Task: estimate the rev-vdW-DF2 result for SbSeCl (No. 160).
Answer: lowest optical phonon at the zone centre (negative if imaginary) 98.91 cm⁻¹, mean lattice thermal conductivity at 300 K 1.891 W/(m K), lattice thermal conductivity across the c axis at 300 K 2.486 W/(m K), lattice thermal conductivity along the c axis at 300 K 0.702 W/(m K) and mean lattice thermal conductivity at 300 K with a single isotope of each element 1.900 W/(m K)

Q: What does rVV10 give for Zr3S4Te2 (No. 164) (+1% biaxial strain in the (0001) plane, other dimensions held)?
A: The lowest optical phonon at the zone centre (negative if imaginary) is 18.21 cm⁻¹.

Q: What does hybrid DFT (HSE06) give for Sr2MgSb2 (No. 36) (-2.4% uniaxial strain along [001], other dimensions held)?
A: The lowest optical phonon at the zone centre (negative if imaginary) is 61.52 cm⁻¹.

Task: estimate the DFT (PBEsol) result for Ca2Pd3Al (No. 166).
Answer: lowest optical phonon at the zone centre (negative if imaginary) 89.58 cm⁻¹

Q: What does PET-OMAD-S (machine-learned potential) give for ordered HgSe0.6Te0.4 (No. 160)?
A: The lowest optical phonon at the zone centre (negative if imaginary) is 13.66 cm⁻¹.

Task: estimate the PET-OMAD-S (machine-learned potential) result for Mg2ScPd3 (No. 123).
Answer: lowest optical phonon at the zone centre (negative if imaginary) 88.73 cm⁻¹

Task: estimate the DFT (r2SCAN) result for HfFe5 (F-43m) (+2.4% uniaxial strain along [110]).
Answer: lowest optical phonon at the zone centre (negative if imaginary) 152.1 cm⁻¹

Q: What does DFT (PBEsol) give for GaAl2N3 (No. 129)?
A: The lowest optical phonon at the zone centre (negative if imaginary) is 148.8 cm⁻¹, the mean lattice thermal conductivity at 300 K is 19.84 W/(m K), the lattice thermal conductivity across the c axis at 300 K is 22.70 W/(m K), the lattice thermal conductivity along the c axis at 300 K is 14.10 W/(m K) and the mean lattice thermal conductivity at 300 K with a single isotope of each element is 19.93 W/(m K).

Task: estimate the vdW-DF3-opt1 result for Nb2Pb (No. 139).
Answer: lowest optical phonon at the zone centre (negative if imaginary) 135.9 cm⁻¹

Q: What does rVV10 give for Se2F (No. 12)?
A: The lowest optical phonon at the zone centre (negative if imaginary) is 29.31 cm⁻¹.

Q: What does PET-MAD-S 1.6 (machine-learned potential) give for MgWS4 (No. 13)?
A: The lowest optical phonon at the zone centre (negative if imaginary) is 50.64 cm⁻¹.

Q: What does DFT (r2SCAN) give for Sb2CrO2Te3 (I4/mmm) (on the lattice of Sb2CrO2Se3)?
A: The lowest optical phonon at the zone centre (negative if imaginary) is 32.70 cm⁻¹.

Q: What does DFT (PBEsol) give for GaAlB3N5 (No. 160)?
A: The lowest optical phonon at the zone centre (negative if imaginary) is 125.4 cm⁻¹, the mean electronic relative permittivity is 5.068, the mean lattice thermal conductivity at 300 K is 54.42 W/(m K), the lattice thermal conductivity across the c axis at 300 K is 71.06 W/(m K), the mean lattice thermal conductivity at 300 K with a single isotope of each element is 57.55 W/(m K) and the long-wavelength refractive index (mean over directions) is 2.251.

Q: What does DFT (r2SCAN) give for InBiOTe (No. 67) (at 1.5 GPa)?
A: The lowest optical phonon at the zone centre (negative if imaginary) is -78.64 cm⁻¹.

Task: estimate the hybrid DFT (HSE06) result for LiTi2Ir3 (P4/mmm).
Answer: lowest optical phonon at the zone centre (negative if imaginary) 101.5 cm⁻¹

Task: estimate the DFT (r2SCAN) result for Ba4PBiO (I4mm).
Answer: lowest optical phonon at the zone centre (negative if imaginary) 32.11 cm⁻¹